| Compound | Case | Method | Length of the new C-Al bond in the product [Å] |
|---|---|---|---|
| α-AlF3(01-12) at its fivefold site | ligand transfer F* + Al(CH3)3 → CH3* + AlF(CH3)2, which hands CH3 to a top Al atom (originally bonded to 5 F), 1.92 nm² cell | r2SCAN+rVV10 | 1.96 |